Simulation summary

PBEsol gives hexagonal Hf₂CSi [P6₃/mmc, No. 194] a formation energy of -0.86 eV per atom.
GAM predicts that SnPbSi4C2Ge4 [Cm] (remark: doubtful: it includes the strain energy of another functional's geometry) has a formation energy of 0.44 eV per atom.
PBEsol predicts that tetragonal Ga₇NAs₆ [I4̄m2, No. 119] has a formation energy of -0.23 eV per atom.
vdW-DF-C09 gives trigonal CaScNi₂As₂ (calcium scandium nickel arsenide) [P3̄m1, No. 164] (remark: doubtful: it includes the strain energy of another functional's geometry) a formation energy of -0.91 eV per atom.